DFT results

hexagonal TiVC<sub>2</sub> (P6<sub>3</sub>/mmc)
functional: SevenNet-l3i5 (machine-learned potential)
heat of formation: -0.66 eV per atom

BaMnFeP<sub>2</sub>, (100) slab, thickness of about 8 Å, with substitution of the outermost Mn by V
functional: HSE06
calculated E<sub>g</sub>: 0.00 eV

tetragonal Mg<sub>2</sub>Cd<sub>3</sub>S<sub>4</sub>Te (I-4m2)
functional: SCAN+rVV10
remark: doubtful: it includes the strain energy of another functional's geometry
heat of formation: -1.05 eV per atom

TiRuIrAl, (110) slab, thickness of about 11 Å, with substitution of the outermost Al by Tl
functional: SG4
calculated E<sub>g</sub>: 0.00 eV

monoclinic CaMgF<sub>4</sub>(001) surface (C2/c), 7.8 Å slab
functional: LDA
electron affinity: 1.97 eV

Pd4Cd4Bi (C2/m)
functional: PBEsol
lattice parameter a: 9.985 Å
b-axis lattice constant: 9.248 Å
unit-cell edge length c: 3.757 Å
calculated density: 11.21 g/cm3
avg. NN distance r<sub>NN</sub>: 2.829 Å
mean Cd–neighbor distance (12 nearest neighbors): 2.954 Å

monoclinic Ga<sub>8</sub>Te<sub>4</sub>SeS<sub>3</sub> (Pm), neutral H interstitial defect, periodic cell with 32 atoms
functional: HSE06+D3(BJ)
remark: doubtful
calculated largest spacing between adjacent energy levels near the Fermi level: 0.904 eV

monoclinic TlCu<sub>3</sub>Se<sub>2</sub>(110) surface (C2/m), 11.1 Å slab
functional: LDA
remark: doubtful: it includes the strain energy of another functional's geometry
E<sub>surf</sub>: 0.62 J/m2

orthorhombic Au<sub>4</sub>Li<sub>2</sub>Pd (Immm)
functional: PBEsol
polycrystalline P-wave velocity: 3.454 km s⁻¹
polycrystalline shear wave velocity: 1.604 km s⁻¹
elastic Debye temperature θ<sub>D</sub>: 215.5 K

V2MoPd, (110) film, about 11 Å thick, with Ni for the outermost Pd
functional: PBEsol
avg. NN distance r<sub>NN</sub>: 2.485 Å
out-of-plane distance between the outermost atoms: 8.519 Å
nearest-neighbour distance from a substitution site to the rest of the slab: 2.376 Å

monoclinic Fe<sub>3</sub>Pt<sub>4</sub>PdNi<sub>4</sub> (Pm), neutral C interstitial defect, periodic cell with 24 atoms
functional: PBEsol
N(E) within ~0.4 eV of E<sub>F</sub>: 0.961 states/eV per atom
spin polarisation near the Fermi level: -47.43 %
net μ<sub>spin</sub> per cell: 25.14 μ_B
maximum site-projected spin moment: 3.094 μ_B

Cs2TiP2 (Ibam), neutral H interstitial, 30-atom cell
functional: HSE06
calculated largest spacing between adjacent energy levels near the Fermi level: 1.045 eV
calculated occupied-unoccupied gap: 1.045 eV
net μ<sub>spin</sub> per cell: 1 μ_B
maximum site-projected spin moment: 0.523 μ_B

rhombohedral MgZn<sub>2</sub>WO<sub>6</sub> (R3)
functional: HSE06
calculated largest spacing between adjacent energy levels near the Fermi level: 4.183 eV
calculated occupied-unoccupied gap: 4.183 eV

Ti3TaC2N2 (R-3m), neutral Ti vacancy (next to 6 N), 32-atom cell
functional: PBEsol
N(E) within ~0.4 eV of E<sub>F</sub>: 0.284 states/eV per atom

Ta3Pd2 (I4/mmm)
functional: r²SCAN
N(E) within ~0.4 eV of E<sub>F</sub>: 0.689 states/eV per atom

Hg5ZnTe6 (Pmm2), Sb substituting for Hg (site 1 of 3), 1 in 10
functional: HSE06
calculated largest spacing between adjacent energy levels near the Fermi level: 0.321 eV
calculated occupied-unoccupied gap: 0.000 eV

CaRuRhC2 (I-4m2)
functional: HSE06
calculated E<sub>g</sub>: 0.00 eV

FeCoSi (Pnma), Al substituting for Si, 1 in 8
functional: HISS
remark: doubtful: the cell isn't fully relaxed
N(E) within ~0.4 eV of E<sub>F</sub>: 0.154 states/eV per atom
spin polarisation near the Fermi level: 21.96 %
net μ<sub>spin</sub> per cell: 33.87 μ_B
maximum site-projected spin moment: 3.243 μ_B

rhombohedral La<sub>6</sub>IrCo (R-3)
functional: HISS
N(E) within ~0.2 eV of E<sub>F</sub>: 0.761 states/eV per atom

hexagonal Nb<sub>6</sub>CN<sub>5</sub> (P-6m2), Bi-on-Nb substitution (site 1 of 3), substituted fraction x = 1/24
functional: PBEsol
N(E) within ~0.4 eV of E<sub>F</sub>: 0.297 states/eV per atom

tetragonal magnesium boron nitride (P4/mmm), Be-on-Mg substitution (4-fold site), substituted fraction x = 1/12
functional: HSE06
calculated largest spacing between adjacent energy levels near the Fermi level: 1.437 eV
calculated occupied-unoccupied gap: 1.437 eV

tetragonal Ba<sub>2</sub>TaS<sub>2</sub>Se<sub>2</sub>(100) surface (I4/mmm), 7.2 Å slab
functional: HSEsol
calculated E<sub>g</sub>: 0.00 eV

NbMoS2Se2 (Pm), neutral S vacancy (site 1 of 4), 24-atom cell, from the pure elements
functional: r²SCAN
remark: doubtful: it includes the strain energy of another functional's geometry
E<sub>form</sub>: 3.52 eV

orthorhombic WIr<sub>3</sub>(100) surface (Pmmn), 8.7 Å slab
functional: r2SCAN+SOC
remark: doubtful: it includes the strain energy of another functional's geometry
E<sub>surf</sub>: 2.80 J/m2